Computed values

Nb₂Pd₉In (P4/mmm); r²SCAN; shear modulus: 74.1 GPa; Young's modulus: 197 GPa; Poisson ratio: 0.33; density: 11.2 g/cm³; hydrostatic bulk modulus: 189 GPa; universal anisotropy index: 0.28
Ca(OH)I (C2/m); r2SCAN+rVV10 shifted to the HSE06 gap; refractive index at long wavelengths: 1.88; electronic permittivity: 3.53; refractive index at 589 nm: 1.92; birefringence at long wavelengths: 0.032; birefringence at 589 nm: 0.034; Abbe number: 29
BaCuGa (P1̄); r2SCAN+rVV10; states at the Fermi level: 0.51 per eV per atom
K3CdH5 (I4/mcm); r²SCAN; electron density of states mass: 1.8 m_e; effective density of conduction states at 300 K: 5.9e+19 per cm³; distance to the next conduction band: 0.01 eV; hole mass: 3.9 m_e; hole density of states mass: 3.6 m_e; effective density of valence states at 300 K: 1.7e+20 per cm³
C₁₄H₁₄N₂S₃ (P1̄); r2SCAN+rVV10; electrons per atom (filled shells, S 3p): 4.0; band centre from the valence band top (filled shells, S 3p): -2.79 eV
Zr₄AlSnC₂ (P6̄m2); r²SCAN; interband ε2 (3 eV): 14; interband ε2 (5 eV): 11
KNa₂PrCl₆ (R3); r2SCAN+rVV10 shifted to the HSE06 gap; refractive index at long wavelengths: 1.64; electronic permittivity: 2.67; refractive index at 589 nm: 1.66; birefringence at long wavelengths: 0.007; birefringence at 589 nm: 0.008; Abbe number: 42
Y₂ScIr₄Ga₃ (P4̄m2); r²SCAN; colour CIELAB (L*): 75; colour CIELAB (a*): 2; colour CIELAB (b*): -2; colour CIELAB (C*): 2
Na2Ni7O14 (P-1); r2SCAN+U; volume: 11.6 Å³/atom
KCaIrH₆ (F4̄3m); r2SCAN shifted to the HSE06 gap; refractive index at long wavelengths: 1.90; electronic permittivity: 3.62; refractive index at 589 nm: 1.95; Abbe number: 30; onset of direct absorption at 1 per μm: 4.72 eV; theoretical onset above band gap: 0.13 eV
TlCrBr4 (C2/c); r2SCAN+U+rVV10; formation energy: -0.93 eV/atom
Hf3Fe2In3 (P-62m); r²SCAN; colour CIELAB (L*): 76; colour CIELAB (a*): 5; colour CIELAB (b*): -1; colour CIELAB (C*): 5
La₄Bi₂AsSe (P2/m); r2SCAN+rVV10; volume: 32.4 Å³/atom
Ba2SrB2S6 (C2/m); r2SCAN+rVV10 shifted to the HSE06 gap; refractive index at long wavelengths: 2.13; electronic permittivity: 4.55; refractive index at 589 nm: 2.22; birefringence at long wavelengths: 0.245; birefringence at 589 nm: 0.291; Abbe number: 18
Y₅Tl₃ (P6₃/mcm); r²SCAN; formation energy: -0.47 eV/atom
CaY₂Ag₂ (P4/mbm); r²SCAN; mean Bader charge (Ca): 1.20 e; mean Bader charge (Y): 1.41 e; mean Bader charge (Ag): -2.01 e
Zr3Mn2Cu (P4/mmm); r²SCAN; field gradient Vzz (Mn): -0.77 ×10²¹ V/m²; field gradient's asymmetry (Mn): 0.00; quadrupole coupling size (Mn): 6.11 MHz; highest NQR line (Mn): 1.83 MHz; field gradient Vzz (Cu): -1.07 ×10²¹ V/m²; field gradient's asymmetry (Cu): 0.00
MgHfAgIn (P4mm); r²SCAN; mean Bader basin volume (Mg): 6.7 Å³; mean Bader basin volume (Hf): 17.7 Å³; mean Bader basin volume (Ag): 26.8 Å³; mean Bader basin volume (In): 29.4 Å³
ordered In₃.₅Ga₁.₅Sn (P2/m); r²SCAN; states at the Fermi level per eV per atom of its element (In 5s): 0.11; states at the Fermi level per eV per atom of its element (In 5p): 0.32; states at the Fermi level per eV per atom of its element (Ga 4s): 0.069; states at the Fermi level per eV per atom of its element (Ga 4p): 0.30; states at the Fermi level per eV per atom of its element (Sn 5s): 0.080; states at the Fermi level per eV per atom of its element (Sn 5p): 0.34
GdLuCu₂O₂Te₂ (P4mm); r²SCAN; mean electron effective mass: 2.10 m_e
SbO₂H₅Cl₆ (C2/c); r2SCAN + spin-orbit coupling; r2SCAN gap with the coupling: 2.29 eV
CsGdTe₄ (P4/nbm); r2SCAN + spin-orbit coupling; orbital moments (spins along [110], Gd): 0.022 μB; orbital moments (spins along [1 −1 0], Gd): 0.022 μB
TlMgVO₄ (F4̄3m); r²SCAN; theoretical least direct gap: 4.07 eV; theoretical band gap with spin-orbit coupling: 3.48 eV
K₂InAs₂ (C2/m); r2SCAN+rVV10; interband ε2 (3 eV): 11; interband ε2 (5 eV): 8.2
LaMg₂Ga₄ (Immm); r²SCAN; electrons per atom (filled shells, La 5d): 2.2; band centre from the Fermi level (filled shells, La 5d): -2.14 eV; electrons per atom (filled shells, La 4f): 0.1; band centre from the Fermi level (filled shells, La 4f): -1.48 eV; electrons per atom (filled shells, Ga 4s): 1.1; band centre from the Fermi level (filled shells, Ga 4s): -6.47 eV
orthorhombic cadmium stannate; r²SCAN; field gradient Vzz (Cd): -5.94 ×10²¹ V/m²; field gradient's asymmetry (Cd): 0.39; field gradient Vzz (Sn): 9.23 ×10²¹ V/m²; field gradient's asymmetry (Sn): 0.84
OsOCl₃ (P4₂/mnm); r2SCAN+rVV10; mean Bader basin volume (Os): 12.3 Å³; mean Bader basin volume (O): 12.3 Å³; mean Bader basin volume (Cl): 26.2 Å³
MgZn₁₂ (I4/mmm); r²SCAN; nearest neighbours (Zn–Zn): 2.55 Å; nearest neighbours (Mg–Zn): 3.07 Å
Pd8Ge2Sb (C2/m); r²SCAN; interband ε2 (0.5 eV): 61; interband ε2 (0.75 eV): 34; interband ε2 (1 eV): 27; interband ε2 (1.25 eV): 23; interband ε2 (1.5 eV): 21; interband ε2 (2 eV): 16
TlAgO(SeO₄) (C2/c); r²SCAN; mean Bader charge (Tl): 1.68 e; mean Bader charge (Ag): 0.77 e; mean Bader charge (Se): 2.93 e; mean Bader charge (O): -1.08 e
CsZnPuCl6 (P312); r2SCAN+U; electrons per atom (filled shells, Cs 5p): 6.0; band centre from the valence band top (filled shells, Cs 5p): -7.51 eV; electrons per atom (filled shells, Zn 3d): 10; band centre from the valence band top (filled shells, Zn 3d): -6.22 eV; electrons per atom (filled shells, Pu 6d): 1.7; electrons per atom (filled shells, Pu 5f): 5.2
Ba2SrSn2Sb4 (C2/m); r2SCAN+rVV10; band centre from the Fermi level (filled shells, Sb 5s): -9.37 eV; electrons per atom (filled shells, Sb 5p): 4.1; band centre from the Fermi level (filled shells, Sb 5p): -2.63 eV